FeRu<sub>7</sub> [Fm-3m, no. 225] was studied in DFT-PBEsol, where its net magnetic moment μ equals 0.18 Bohr magnetons per atom.